Q: What does r2SCAN-L give for trigonal YOF (element: F)?
A: The mean σ_iso(¹⁹F) is 234 ppm and the spread of ¹⁹F σ_iso over crystallographic sites is 0 ppm.

Task: estimate the DFT (PBEsol) result for BaPdF4 [I4/mcm] (element: F).
Answer: mean σ_iso(¹⁹F) 570 ppm and spread of ¹⁹F σ_iso over crystallographic sites 0 ppm